Computed values

amorphous SiO2 slab bearing 4.1 OH per square nanometer of surface, band of the symmetric Si-O stretch of O bonded to two Si (mixed with the motion of the slab's own bonds; rock of CH2 bonded to C and Si; one mode per cell) at the reacting site before the step O-H* + O-Si(nPr)Cl2* → (O)2Si(nPr)Cl* + HCl (earlier: Si(nPr)Cl3 binds at O-H and loses Cl as HCl), 1.5 nm² surface cell; rev-vdW-DF2 (remark: such values missed their lab check in r2SCAN+rVV10; one small patch, and a learned potential made the glass; less sure, as it couples to atoms that were held); harmonic vibrational frequency: 701 cm⁻¹